Computed values

| Compound | System | Theory | Number of vacant As sites left | Number of vacant Ga sites left | Number of vacant In sites left | Number of atoms left out of place (interstitial, shifted or on another element's site) | Number of atoms that took a like atom's site | Final distance of the struck atom from its site [Å] |
|---|---|---|---|---|---|---|---|---|
| ordered In0.5Ga0.5As | primary knock-on indium atom, CuAu-type ordered zincblende, As_4 first-neighbour shell, 144 atoms, T = 0 K, direction [-0.48 -0.73 1] at 14° to the closest bond, passing 0.6 Å from the As atom 2.5 Å ahead, one MD run with a 10.9 eV recoil | r2SCAN molecular dynamics | 1 | 0.00 | 0.00 | 2 | 0.00 | 0.8 |